Computed values

With HSE06+D3, we obtain for orthorhombic MnNb2S4 in Pnnm, no. 58 a cell volume per atom of 17 Å³/atom. Calculations on cubic sodium selenoantimonate with r2SCAN+rVV10 yield a K0 of 24 GPa. With r2SCAN with independent particles and HSE06's gap, at long wavelengths, we obtain for scheelite strontium tungstate in I41/a, no. 88 (gap: HSE06, wavelength: 589, thickness: 500) a long-wavelength refractive index (IPA) of 1.91 and a zero-frequency birefringence at the independent-particle level of 0.031. Measurements on SrWO4 (I41/a) find a refractive index of 1.8618 (at 589 nm, in the basal plane). Calculations on Lu4B2O9 in P21/m with hybrid DFT (HSE06) yield a cell volume per atom of 12 Å³/atom. Calculations on (SOCl2)2(Cl2) in P2/c with r2SCAN+D3 yield a volumetric mass density of 2.00 g/cm3. Calculations on Li2MgV3O8 in P4332 with DFT (r2SCAN) (remark: the magnetic order is undecided) yield a net magnetic moment μ of 0.2 μB per atom. Calculations on MnTcO3 in R3c with DFT (r2SCAN) yield a heat of formation of -1.8 eV/atom. With r2SCAN+rVV10, we obtain for NdSmN2 in R-3m a volumetric mass density of 8.08 g/cm3 and a ΔE vs. competing phases of 2 meV per atom. Calculations on monoclinic Ag2PdBr6 in C2/m, no. 12 with HSE06 with spin-orbit coupling yield a minimum direct gap minus fundamental gap from HSE06 with spin-orbit coupling of 0.23 eV and an Eg(HSE06) − Eg(HSE06+SOC) of 0.01 eV. Calculations on orthorhombic Rb2TcOF4 in Cmcm, no. 63 with DFT (r2SCAN) yield a largest atomic magnetic moment of 1.66 μ_B and a magnetic polarization J of 0.23 T. With DFT (r2SCAN), we obtain for Mn2CoGa in F-43m a heat of formation of -0.2 eV/atom. With r2SCAN+U, we obtain for triclinic LiZnFeV2O8 in P1, no. 1 a net magnetic moment μ of 0.0 μB per atom. Calculations on tetragonal lead bismuth oxyiodide (PbBiO2I) in I4mm, no. 107 with hybrid DFT (HSE06) yield a net magnetic moment μ of 0.0 μB per atom. With PBEsol+DMFT at 600 K with a fixed double counting, paramagnetic, we obtain for monoclinic LuTi2Se4 in C2/m, no. 12 (double counting: fixed, kelvin: 600) a PM-state E_gap (DMFT) of 0.0 eV, a mass enhancement m*/m from DFT+DMFT of 1.9, a DMFT Sommerfeld coefficient per mole of formula units of 34.5 mJ/(mol K²), a largest long-lived local moment along one axis in paramagnetic DMFT of 0.8 μ_B and a maximum DMFT instantaneous local moment √⟨m_z²⟩ of 1.70 μ_B. Calculations on Zr2ZnB2 in P63/mmc with DFT (r2SCAN) yield a heat of formation of -0.7 eV/atom. Calculations on Gd2Co7-type La2Co7 with DFT (r2SCAN) yield a largest atomic magnetic moment of 1.88 μ_B, a magnetic polarization J of 0.81 T, an abs(P(EF)) of 69 % and a min(E_non-FM) − EFM of 48.1 meV per magnetic atom. When La2Co7 (P63/mmc) is measured, the saturation moment per atom is 0.733 μB.